SiH2I2* dissociation into SiHI2* and H* on Si-terminated Mo3Si(110) with 17.0 preadsorbed O atoms per nm² (1.35 nm² cell) was studied in rev-vdW-DF2 (remark: this method missed its lab check on clean surfaces' barriers; the layer has a lower arrangement that the search missed; the barrier may be too high, as the path starts above the reactants' lowest state; the saddle has no imaginary mode on a rigid slab; the surface itself rearranges; counts from the reactant's rearranged layer; the top may be too high, as its layer is in a higher form than the reactant's; the search may have missed a lower arrangement of the layer; may include a further rebuilding of the surface; the saddle is mainly another motion than the bond's breaking; it binds differently on the clean surface), where its TS energy shift, covered minus clean surface, gas-referenced equals 1.83 eV. Within rev-vdW-DF2//r2SCAN+rVV10, the reaction Zr* + 4 F* + 2 HI(g) → Zr vacancy + ZrF2I2(g) + 2 HF(g) at a top Zr atom (originally bonded to 6 F) on β-ZrF4(-111) (1.80 nm² cell) (remark: r2SCAN+rVV10 missed its lab check on which materials etch) is found to have an overall reaction energy per atom removed of 2.74 eV. Within rev-vdW-DF2//r2SCAN+rVV10, Ta(NtBu)(NEt2)3 adsorbed on Si(111), with one Cl on each top Si atom (coverage 0.65 per nm², intact) (remark: not checked against measurements; the gap nearly closes, so it's sensitive to the cell and method) is found to have an adsorption energy (negative if bound) of -0.72 eV. Within ωB97M-V/C-PCM//B3LYP-D4, the combined attack of HF and H3O⁺ in water that cleaves the Zr–N bond of the oxidized zirconium nitride surface model ZrF3-NH2 (3 further explicit waters, etchant at 1 mol/L, its parts already together, a path on which the metal first binds the new group) (remark: this method missed its lab check; includes the metal's uptake of water; the metal may hold too few waters) is found to have a Gibbs free energy of the reactant complex relative to the separated reactants at 25 °C of -183.7 kJ mol⁻¹, a Gibbs free energy of the first transition state (Zr-F bond formation and H transfer) relative to the separated reactants at 25 °C of -184.7 kJ mol⁻¹, a Gibbs energy with respect to the infinitely separated reactants of the intermediate with the bond intact and a new group other than water coordinated to the metal at 25 °C of -203.8 kJ mol⁻¹, a ΔG‡ of the second TS (Zr–N scission with H transfer, 25 °C) measured from the separated reactants of -136.3 kJ mol⁻¹ and a ΔG of the product complex vs. separated reactants (25 °C) of -263.3 kJ mol⁻¹. Within PBEsol with a finer k-mesh on r2SCAN+rVV10 geometries, a shorted thin-film capacitor of wurtzite-structured Zn0.67Mg0.33O(0001) with Al-terminated CoAl(001) as top and bottom electrodes (8 cation planes thick, ordered alloy with zigzag chains of the rarer cation, CsCl-type CoAl strained to fit the film, single domain) (remark: the same calculation in r2SCAN+rVV10 missed its lab check; an interface reacted; sensitive to the k-mesh; carriers spilled into the film in r2SCAN+rVV10, so barriers and fields reflect a pinned band edge, not the interface; includes any change in the interface's bonding) is found to have a Δφ_Bn on switching P from pointing toward the electrode to pointing away from it of 0.16 eV. GaAs (F-43m) with Sc on 6.25% of the Ga sites (1.4×10²¹ cm⁻³) (periodic array of neutral dopants, at the undoped r2SCAN lattice, no spin-orbit coupling) was studied in DFT-r2SCAN (remark: not checked against measurements), where its E_c(L) − E_CBM in the undoped host equals 0.411 eV and its doping shift ΔE_L − ΔE_c of the CB valley at L relative to the band edge equals -0.090 eV. An H atom (of a hydroxyl; nearest O at 0.981 and 1.87 Å; its O has Zn at 2.02 Å (which has 4 O), Zn at 2.04 Å (5 O), In at 2.42 Å (5 O)) at interstitial H (charge -1; as a hydroxyl; nearest metals Zn at 2.3 Å, Zn at 2.6 Å, In at 2.7 Å, In at 2.9 Å and In at 2.9 Å) in amorphous In-Ga-Zn oxide (In:Ga:Zn = 5:1:6) was studied in HSE06 on r2SCAN geometries (remark: such values missed their lab check, which had only other elements; a learned potential made the glass; it may ionize in a larger cell; metals trap two of the electrons, and in HSE06 such forms are almost never as stable as charge +1; includes a lasting rearrangement of the glass), where its quadrupolar coupling C_Q(²H) equals 0.249 MHz and its quadrupole asymmetry parameter η equals 0.07. Within rev-vdW-DF2, the reaction Ni(dmap)2* → Ni(CH3N(CH3)CHCH(CH3)O)(dmap)* + H* on Ni/Si-terminated NiSi(111) precovered with 2.6 N(CH3)2 per nm² (1.54 nm² cell, dmap: 1-dimethylamino-2-propoxide) (remark: the layer rearranges into a higher form than its reference, and a lower one may exist) is found to have a d_TS(C-H), breaking bond of 2.05 Å, a rigid-slab imaginary frequency at the first-order saddle point, given as a positive number of 532 cm^-1, a Bader charge on the adsorbate in the transition state (net) of -2.13 e and a ΔZPE‡ (forward) of -0.22 eV. A Sb-on-In substitution in indium phosphide (InP) (net spin 1 μB at charge +1 and 0 μB at charge 0) was studied in DD-r2SCAN (remark: such values missed their lab check), where its emission FWHM at 0 K for hole capture in charge state 0 equals 0.16 eV. A pair made of a native O interstitial and a native O interstitial in IGZO (InGaZnO4) [P2/m] (with its cations ordered, net spin 0 μB at charge 0 and 1 μB at charge -1, in a metastable form at charge 0) was studied in DFT-HSE06 (remark: a lower electronic state was found; it has rearranged away from the named sites; one charge is never the lowest (negative U); the pair isn't bound at some charges; from an extrapolated curve; such values missed their lab check), where its Franck–Condon relaxation energy in charge state -1 after a vertical transition from charge state 0 equals 4.30 eV. Within r2SCAN+rVV10//rev-vdW-DF2, the fragmentation of adsorbed Si2H6 into adsorbed SiH3SiH2 and one hydrogen adatom on the Si-terminated (111) face of C54 TiSi2 precovered with iodine at an areal density of 5.9 atoms/nm² (1.36 nm² cell) (remark: not checked against measurements; the surface itself rearranges; the layer rearranges into a higher form than its reference, and a lower one may exist; the layer has a lower arrangement that the search missed) is found to have a ΔE of reaction with adsorbates at infinite separation of -0.18 eV. Within DD-PBE0 on HSE06 geometries, Cd on Ga's site next to Cd on Ga's site in wurtzite GaN [P63mc] (charge +1, spin 3/2, about C1 symmetry, nucleus: Ga with 4 N at 1.90 to 1.96 Å, 4.09 Å from the atom with the most spin) is found to have a ⁶⁹Ga quadrupole coupling constant of 16.0 MHz and a N↑ − N↓ in the atom's Voronoi cell of -0.002 electrons.